DFT results

Compound & Space group & Theory & Remark & Energy relative to the I-42d order [meV/atom] \\
\hline
cadmium silicon arsenide & Amm2 & HSE06 & doubtful: it includes the strain energy of another functional's geometry & 163.0 \\
lithium aluminum oxide & Cm & PBEsol & - & 106.3 \\
Hf2Pt2GaBi & Cm & PET-OMat-S (machine-learned potential) & - & -10.94 \\
Ga$_2$SiSe & Pmm2 & r2SCAN & - & 14.19 \\
ordered AlP$_{0.5}$Sb$_{0.5}$ & P1 & WC & doubtful: it includes the strain energy of another functional's geometry & 25.51 \\
lithium thiogallate & Pmn2$_1$ & AM05 & doubtful: it includes the strain energy of another functional's geometry & 93.25 \\
CuAsN$_2$ & P1 & WC & doubtful: it includes the strain energy of another functional's geometry & 145.9 \\